| Crystal | Functional | Remark | Point-defect segregation energy from bulk NiSi (negative if exothermic) [eV] |
|---|---|---|---|
| diffusion of the pair of substitutional Al and a vacancy on Si sites along the (011) twin boundary in MnP-type NiSi | PBEsol | not checked against measurements | -0.32 |